Simulation summary

Compound; System; Method; Remark; Energy of the segregated solute minus that of the solute on a substitutional site in bulk Mo [eV]
Ge solute atom at the [1-10]-axis Σ3 symmetric tilt CSL boundary on the (111) plane of bcc Mo; interstitial site of lowest energy, 1 impurity atom per 0.69 nm²; DFT (r2SCAN); this method missed its lab check; -0.36